a free-standing (-111) film of 6 cation layers cut from monoclinic (P21/c) HfO2, bare, doped with 1 Mg for Hf and 1 O vacancy per 44 Å² cell, dopants in the second cation layer | one-shot HSE06 on r2SCAN+rVV10 orbitals and geometries (remark: not checked against measurements) | solution energy (taking up rock-salt MgO and giving off monoclinic HfO2): 1.67 eV per Mg
unsupported (10-10) slab of corundum-type α-Al2O3 (space group R-3c) containing 8 cation layers, indexed on a 4.8 × 4.8 × 13.0 Å cell, 2×1 cell, bare, doped with 2 Mg for Al and 1 O vacancy per 123 Å² cell, dopants in the middle layers | r2SCAN+rVV10 (remark: not checked against measurements) | solution energy (taking up rock-salt MgO and giving off corundum): 0.709 eV per Mg | size of the change in the vacuum-level discontinuity caused by doping: 0.08 eV